DFT results

compound, symmetry, system, theory, remark, result
gas-phase dissociative electron attachment e⁻ + BH2(NMe2) → BH2 + NMe2⁻, -, -, PBE0-D3(BJ)//ωB97X-D3(BJ), not checked against measurements, reaction threshold energy from thermochemistry at 0 K 5.12 eV
(0001)-oriented β-Si₃N₄ with 6.0 NH₂ and 6.0 NH surface species per nm², -, "band of the symmetric N-H stretch of weakly hydrogen-bonded NH2 bonded to Si (2 modes per cell) at the reacting site before the step N-H* + SiMe3Cl → N-SiMe2Cl* + CH4, cell area 1.5 nm²", HSE06-D3(BJ), -, ⟨d⟩ of the stretching bonds 1.009 Å
Mo on Zr's site in free-standing monolayer 1T-ZrS2, -, -, DFT-HSE06, the defect holds the carrier little better than the perfect sheet does; a charge is only barely stable; such values missed their lab check, transition level ε(2+/+) measured from the VBM 0.08 eV; transition level ε(2+/+) measured down from the CBM 1.97 eV; CTL (+2/+1) w.r.t. vacuum -7.03 eV
the aqueous cleavage of the Si-O bond of Si(OH)3-OSn(OH)3 (a cluster model of a silicate of Sn) by water (helped by H3PO4), -, "3 further explicit waters, etchant at 1 mol/L, associative path", LC-ωPBE-D3(BJ)/SMD//B3LYP-D4, "this method missed its lab check; the change with temperature is unreliable; the metal has fewer neighbors than in many solids, so may react far more easily than its film; the metal may hold too few waters; forms with a further bridge, which can be much lower, were left out", log10 of the reaction rate per bond in 1/s from the Eyring equation at 80 °C with 1 M etchant 3.2; log10 of the reaction rate per bond in 1/s from the Eyring equation at 160 °C with 1 M etchant 4.9
cubic ZrW₂ intermetallic, Fd3̄m, r2SCAN-relaxed structure, r2SCAN + spin-orbit coupling + Boltzmann transport with a constant mean free path, the same calculation in r2SCAN missed its lab check; the mean Hall coefficient's sign depends on the scattering that is assumed, "ordinary RH at 295 K (low-field limit, negative if electron-like) -1.23 ×10⁻¹⁰ m³/C"
amorphous oxide with a metal composition of In:Ga:Zn = 1:3:2, -, "Ga atom (bonded to 4 O at 1.83 to 1.87 Å), defect-free, melt-quenched sample 7", HSE06 on r2SCAN geometries, such values missed their lab check; a learned potential made the glass, gallium-71 quadrupolar coupling C_Q -9.2 MHz
amorphous carbon hydrogenated to 36 at.% H (model composition C₉₆H₅₄), -, "one CO2 molecule, lowest-energy interstitial site of one cell, centre 2.25 Å from the nearest pristine host atom, shortest contact with the host O···H 2.31 Å", r2SCAN+rVV10, "not checked against measurements; the glass is a bond-switching model; for the intact gas, which may also react with the glass", "solution energy E_sol (gas-phase reference, negative = bound) -0.30 eV; solution-energy zero-point correction ΔE_ZPE 0.03 eV"
TaSi2, P6222, interstitial O, DFT-PBEsol, not checked against measurements, "formation energy relative to the most stable O site in the extreme Ta-rich limit, where a native defect has zero formation energy 0.69 eV; formation energy relative to the most stable O site in the extreme Si-rich limit, where a native defect has zero formation energy 1.76 eV; defect formation energy relative to the lowest-energy O site, with chemical potentials halfway between their extremes 0.00 eV"
H-terminated Si(111), -, "neutral In atom on Si's site, 1.15 nm² surface cell", HSE06-D3(BJ)//r2SCAN+rVV10, r2SCAN+rVV10 missed its lab check, "segregation energy from the eighth atomic layer to the top atomic layer (negative if favourable) 0.05 eV; segregation energy from the eighth atomic layer to the second atomic layer (negative if favourable) 0.01 eV; segregation energy from the eighth atomic layer to the third atomic layer (negative if favourable) -0.15 eV; segregation energy from the eighth atomic layer to the fourth atomic layer (negative if favourable) -0.03 eV; segregation energy from the eighth atomic layer to the top atomic layer, with that site's H gone to the gas as ½ H2 (negative if favourable) -0.34 eV"
"aqueous conversion of [Fe(H2P2O7)(H2O)4]⁺ (octahedral, sextet, ligand bound by 2 phosphoryl O, protonated at phosphoryl O ×2) to [Fe(H2P2O7)(H2O)5]⁺ (octahedral, sextet, ligand bound by 1 phosphoryl O, protonated at phosphoryl O ×2)", -, "balanced by liquid water; ligand, in any protonation state: pyrophosphate", ωB97M-V/SMD//B3LYP-D4 with no outer waters, not checked against measurements, standard Gibbs free energy change at 25 °C 13.0 kJ/mol
a-InGaZnO₄ with a surface OH coverage of 6.9 per nm², -, "reaction MoO2Cl2 → MoO2Cl* + Cl* at a full inhibitor layer of butanethiol (bound by BuSH + OH* → C4H9S* + H2O; 5.2 per nm²), less one molecule per cell,, 1.16 nm² supercell, gas pressure 10 Pa", transition-state theory on optB88-vdW//r2SCAN+rVV10, "not checked against measurements; from a constrained structure, not a true saddle; one patch of a glass that a learned potential made; the product can fall back, so it assumes a further step that takes 1 s; the slab has a lower form; the top may be a constrained point on the way into the layer; with estimated vibrations", "log10 of the net turnover frequency in s⁻¹ at 250 °C, neglecting competing reactions -4.1; log10 of the net turnover frequency in s⁻¹ at 400 °C, neglecting competing reactions -6.1; log10 of the net turnover frequency in s⁻¹ at 550 °C, neglecting competing reactions -7.3"
interstitial Al in amorphous Ta₃₉Al₁₄N₄₇, -, "atom relaxed after insertion at the largest voids, unweighted mean over sites", DFT-r2SCAN, a learned potential made the glass, Bader charge of Al at the transition state of the easiest hop 2.11 e; Bader volume of Al at the saddle point of the lowest-barrier hop 6.2 Å³; local moment on the Al atom at the top of the lowest migration barrier 0.0 Bohr magnetons; nearest-neighbor distance of Al at the saddle point of the lowest-barrier hop 1.86 Å
otherwise hydrogen-covered silicon (110) surface, -, "reaction BH3(g) → BH2* + H* (dissociative adsorption) at two bonded surface atoms (bare Si and bare Si), 1.25 nm² surface cell", RPBE//r2SCAN+rVV10, r2SCAN+rVV10 missed its lab check on barriers; a higher saddle may lie on the way; the saddle covers only a later part of the step, Ea (relative to the path's starting point) 0.03 eV; TS energy vs. separated reactants -1.34 eV; reverse barrier 0.33 eV
(101̄0) surface of AlN with one NH₂ group bonded to each outermost aluminum and one hydrogen atom to each outermost nitrogen, -, "band of the rock of NH2 bonded to Al (mixed with the Al-N stretch of NH2 bonded to Al; motion of the slab's own bonds; 7 modes per cell) at the reacting site before the step N-H* + HfCl4 → N-HfCl3* + HCl, cell area 0.9 nm²", rev-vdW-DF2, -, harmonic vibrational frequency (intensity-weighted average) 730 cm⁻¹
the reaction CH2C(O)CHCHCHC* → CH2C(O)CCHCHC* + H* on Rh(211), -, -, optB88-vdW//rev-vdW-DF2, not checked against measurements, reaction energy with each species adsorbed separately -0.20 eV
gas-phase dissociative ionization e⁻ + Hf(NMe2)3(OiPr) → Hf(NMe2)2(OiPr) + NMe2⁺ + 2 e⁻, -, -, PBE0-D3(BJ)//ωB97X-D3(BJ), "not checked against measurements; a ground state's spin is unsure; the ion is taken intact, though it has a lower isomer", reaction threshold energy from thermochemistry at 0 K 12.59 eV
gas-phase abstraction Ru(cymene)(chd) + H → Ru(cyclo[CH2CHCHCHCHCH])(cymene) + H2, -, "chd: 1,3-cyclohexadiene, cymene: p-cymene", ωB97M-V//ωB97X-D3(BJ), this method missed its lab check on transition metals' reaction enthalpies, "ΔHr(T = 298 K) -76.0 kJ/mol; ΔG_rxn (100 °C, 1 bar) -87.9 kJ/mol; ΔG_rxn (200 °C, 1 bar) -91.1 kJ/mol; ΔG_rxn (300 °C, 1 bar) -94.4 kJ/mol; ΔG_rxn (400 °C, 1 bar) -97.6 kJ/mol"
reaction Ir(Cp)* → Ir* + (Cp)* on Al/Ir-terminated IrAl(110), -, -, RPBE//rev-vdW-DF2, DFT didn't follow the whole path, activation barrier relative to the adsorbed reactant 1.93 eV
an O vacancy with added N near the interface of amorphous Al2O3 on amorphous InGa3Zn2O8, -, 4.9 Å into the amorphous InGa3Zn2O8 from interface 1, HISS, one site in one model; the glass itself may hold the carrier; the same calculation in HSE06 missed its lab check, "ε(0/-1) − E_VBM, a-InGa₃Zn₂O₈ 3.15 eV"
oxidation of the Si-Si bond in the silicon cluster model Si(SiH₃)₂(OH)-SiH₃ by Br₂ in aqueous solution, -, "oxidation by a one-step mechanism, 1 mol dm⁻³ etchant, 3 explicit water molecules added", LC-ωPBE-D3(BJ)/SMD//B3LYP-D4, this method missed its lab check, "Gibbs energy of the transition state relative to the separated reactants (2 Si-Br bonds form, Si-Si breaks and Br-Br breaks, 25 °C) 89.4 kJ/mol; ΔG of the product complex vs. separated reactants (25 °C) -316.5 kJ/mol"
gaseous CHF3, -, name: trifluoromethane, r2SCAN-D4//ωB97X-D3(BJ), -, adiabatic ionisation potential (AIP) 13.06 eV
pyridine adsorbed on a free sheet of graphene, -, "undissociated, 0.77 molecules/nm²", rev-vdW-DF2//r2SCAN+rVV10, -, binding energy to the surface (negative if bound) -0.42 eV
"O_i defect in amorphous In-Ga oxide, cation ratio In:Ga = 3:1", -, "site optimized at q = 0 to a peroxide unit, with In neighbors 2.09 and 2.23 Å from one O and 2.20 and 2.22 Å from the other", DFT-HSE06, "a learned potential made the glass; not checked against measurements, and a related check on crystals missed; a single hole may be bound too weakly; one site in one model", transition level ε(0/-) measured down from the CBM 0.08 eV; transition level ε(-/2-) measured down from the CBM 0.90 eV; transition level ε(0/-) measured from the VBM 2.13 eV; transition level ε(-/2-) measured from the VBM 1.31 eV
"titanium-doped HfO₂, antipolar orthorhombic phase (Pbca), dopant concentration 6.25% of cation sites", -, "in-plane lattice fixed to the polar phase's (111) plane at -3% biaxial strain, most stable orientation of this phase, one Hf₃₀Ti₂O₆₄ special quasirandom structure", HSE06 on r2SCAN+rVV10 geometries, not checked against measurements, relative energy with respect to the ferroelectric Pca2_1 film -27.3 meV per formula unit
dissociative attachment process e + HfCl₃I → Cl⁻ + HfCl₂I in the gas phase, -, -, CCSD(T)//ωB97X-D3(BJ), not checked against measurements, reaction threshold energy from thermochemistry at 0 K 1.67 eV
aqueous Si-O scission with OH⁻ as the etching species (Si(OH)₂F-OSiH₃ cluster for SiO₂), -, "3 additional explicit H₂O, etchant at 1 mol L⁻¹, associative reaction path", ωB97M-V/SMD//B3LYP-D4, this method missed its lab check; the change with temperature is unreliable, "effective activation Gibbs energy at 80 °C (maximum rise above the lowest preceding minimum, reactants included) 55.5 kJ/mol; log10 of the reaction rate per bond in 1/s from the Eyring equation at 80 °C with 1 M etchant 4.7"
gaseous Rh(NH2NH)(cod), -, "cod: 1,5-cyclooctadiene", ωB97X-D3(BJ), -, molecular dipole moment 2.31 D
gas-phase abstraction Ir(MeCp)(chd) + OH → Ir(cyclo[C(CH2)CHCHCHCH])(chd) + H2O, -, "chd: 1,3-cyclohexadiene", transition-state theory with Eckart tunneling on ωB97M-V//ωB97X-D3(BJ), not checked against measurements, log10 of the high-pressure-limit rate constant (cm³ molecule⁻¹ s⁻¹) at 100 °C -13.4; log10 of the high-pressure-limit rate constant (cm³ molecule⁻¹ s⁻¹) at 200 °C -13.3; log10 of the high-pressure-limit rate constant (cm³ molecule⁻¹ s⁻¹) at 300 °C -13.2; log10 of the high-pressure-limit rate constant (cm³ molecule⁻¹ s⁻¹) at 400 °C -13.1
TiN(100) (clean surface), -, "reaction Ru(PhEt)(Et-chd) → Ru(PhEt)* + Et-chd* (Ru(PhEt)(Et-chd) = (1-ethyl-1,4-cyclohexadiene)(ethylbenzene)ruthenium) at a full inhibitor layer of pyridine (bound by pyridine → C5H4N* + ½ H2; 4.5 per nm²), less one molecule per cell,, 1.78 nm² supercell", r2SCAN+rVV10, "not checked against measurements; from a constrained structure, not a true saddle; its electronic state is in doubt", activation barrier relative to the adsorbed state 4.45 eV
cyclo[CH2CH2CH2CH2CH2] adsorbed on Si-terminated C54-TiSi2(111), -, -, detailed balance with unit sticking on rev-vdW-DF2, this method missed its lab check on binding energies, lg(k_des/s⁻¹) at T = 200 °C 11.9; lg(k_des/s⁻¹) at T = 300 °C 12.4; lg(k_des/s⁻¹) at T = 400 °C 12.8
the gas-phase dissociation thd → (CH3)3CC(O)CHCO + tBu, -, "parent molecule: the neutral radical of the 2,2,6,6-tetramethyl-3,5-heptanedionato ligand", PBE0-D3(BJ)//ωB97X-D3(BJ), not checked against measurements, bond dissociation energy at 0 K 0.83 eV
polar orthorhombic HfO₂ (space group Pca2_1) with 3.12% of the cations replaced by Y and 1.56% of the anions replaced by F, -, "mechanically free, single SQS configuration Hf₃₁YO₆₃F, uniform polarization flip, spacer layers turn polar and polar layers turn into spacers", DFT-PBEsol, not checked against measurements, "reaction energy of polarization switching, E_final − E_initial, without dopant rearrangement 16.3 meV per formula unit; Psp (half the switching charge along c) 52.9 μC/cm²"